First-principles data

DFT-PBEsol run on tetragonal Cu2SrSb2(100) surface (P4/nmm), d_slab = 6.8 Å finished: vacuum work function = 4.11 eV
DFT-PBEsol run on rhombohedral SnGeSb2(11-20) surface (R3m), d_slab = 7.3 Å finished: vacuum work function = 4.60 eV
RPBE run on fluorite-type CoSi2(111) surface (Fm-3m), d_slab = 15.3 Å finished: vacuum work function = 5.00 eV [experimental value: CoSi2 (Fm-3m): work function 4.4 eV (approximate mid-value of reported values)]
DFT-PBE run on monoclinic Pt3Ge(010) surface (C2/m), d_slab = 3.9 Å finished: vacuum work function = 5.20 eV
DFT (LDA) run on CuNi, (11-20) film, parent-cubic {110} orientation, thickness of about 7 Å, with replacement of the outermost copper by ruthenium finished: vacuum work function = 4.52 eV
DFT-PBEsol run on orthorhombic CoMnP(010) surface (Pnma), d_slab = 6.8 Å finished: vacuum work function = 4.64 eV
DFT-PBEsol run on LaC2, (001) film, about 13 Å thick, with B for the outermost C finished: vacuum work function = 5.75 eV
DFT-PBEsol run on Pd2Ni3 (Immm), (001) surface, 6.8 Å film finished: vacuum work function = 4.52 eV
vdW-DF-C09 run on SrAgCoAs2 (P4/nmm), (100) surface, 8.7 Å film finished: vacuum work function = 3.58 eV
r2SCAN+rVV10 run on hexagonal TiAs(11-20) surface (P63/mmc), d_slab = 5.5 Å finished: vacuum work function = 4.44 eV
DFT-r2SCAN run on TaS2, sheet finished: vacuum work function = 5.09 eV
DFT-r2SCAN run on tetragonal AlMnY(100) surface (P4/nmm), d_slab = 10.5 Å finished: vacuum work function = 3.63 eV
DFT-r2SCAN run on tetragonal TaTe4(110) surface (P4/mcc), d_slab = 18.4 Å finished: vacuum work function = 3.92 eV
WC run on orthorhombic AlMn2Y2Sb(010) surface (Amm2), d_slab = 7.9 Å finished: vacuum work function = 3.43 eV
DFT-PBEsol run on monoclinic BiAuTe4(100) surface (P2/m), d_slab = 11.7 Å finished: vacuum work function = 4.94 eV
RPBE run on orthorhombic CuAl2(001) surface (Immm), d_slab = 16.6 Å finished: vacuum work function = 4.03 eV